First-principles data

PW91 run on Al3AsSb2 in P3m1 finished: calculated band gap E_g = 0.35 eV
r2SCAN run on WMoO5 in Amm2, +3.6% biaxial strain in the (001) plane finished: N(E) within ~0.2 eV of E_F = 0.446 states/eV per atom, mean biaxial stress (tension positive) = 16.44 GPa
PBEsol run on AsCdFZn in P-6m2, at 6 GPa finished: N(E) within ~0.2 eV of E_F = 0.127 states/eV per atom
PET-OMat-S (machine-learned potential) run on B20 NiSi in P213, +2% uniaxial strain along [001] finished: strain energy = 1.171 meV/atom, uniaxial stress (tension positive) = 1.493 GPa